Computed values

| Compound | Symmetry | System | Functional | Result |
|---|---|---|---|---|
| 1H-CaAlSi | P-6m2 | - | DFT (r2SCAN) | volume 22 Å³/atom |
| Zn5Al4S11 | P1 | neutral Zn vacancy | DFT (r2SCAN) | change of the net moment by a vacancy 0.00 μB |
| Cu3GaAl8O15 | #1 | - | DFT (r2SCAN) | energy of formation -2.7 eV/atom |
| PbSn3Te4 | Pm-3m | - | r2SCAN+rVV10 | net moment 0.0 μB/atom |